Computed values

* Cr₃Ga (Pm3̄n): MACE-MPA-0 (machine-learned potential) minimum optical phonon frequency ω_min at the Γ point (imaginary modes negative) 143.9 1/cm
* Cu₆GaBi (P6̄m2), +1% (0001) biaxial strain, out-of-plane dimension fixed: PET-OMat-S (machine-learned potential) energy relative to the unstrained structure 1.699 meV/atom, average in-plane normal stress (+ tensile, − compressive) 1.831 GPa